Simulation summary

optB86b-vdW predicts that ScPb2BiO6 (P4/mmm, No. 123) (remark: doubtful: it includes the strain energy of another functional's geometry) has a formation energy of -1.76 eV per atom.
PET-OMat-S (machine-learned potential) gives Mn3Co6Ga2Sb (P-3m1, No. 164) a formation energy of -0.20 eV per atom.
PBE gives L10 MnGa a formation energy of -0.14 eV per atom.
PBE gives Pb2BiVO6 (Amm2) (remark: doubtful: it includes the strain energy of another functional's geometry) a formation energy of -1.55 eV per atom.
PBEsol predicts that Ga5PAs2Sb2 (R3m) (remark: doubtful: it includes the strain energy of another functional's geometry) has a formation energy of -0.20 eV per atom.
PBE predicts that CdMgHg2STe3 (Amm2, No. 38) has a formation energy of -0.42 eV per atom.
PET-OMAD-S (machine-learned potential) gives YScIn4N6 (Cm, No. 8) a formation energy of -0.57 eV per atom.
PBEsol gives AgCuPdSn (F-43m, No. 216) a formation energy of -0.16 eV per atom.